DD-PBE0 on HSE06 geometries run on wurtzite AlN (P63mc), Pd on Al's site, charge -2, spin 1/2, about Cs symmetry, nucleus: Al with 4 N at 1.81 to 1.91 Å, 3.2 Å from the atom with the most spin finished: e²qQ/h of ²⁷Al = -6.47 MHz, net unpaired spin inside the atomic Voronoi polyhedron = 0.002 electrons
r²SCAN on HSE06 geometries run on alpha-Al2O3 (R-3c), substitutional Cl impurity at the O site next to a substitutional C impurity at the O site, charge 0, spin 1/2, about C1 symmetry, nucleus: Al with 5 O at 1.84 to 2.22 Å and 1 C at 1.97 Å, 1.97 Å from the atom with the most spin finished: e²qQ/h of ²⁷Al = -12.0 MHz, net unpaired spin inside the atomic Voronoi polyhedron = 0.017 electrons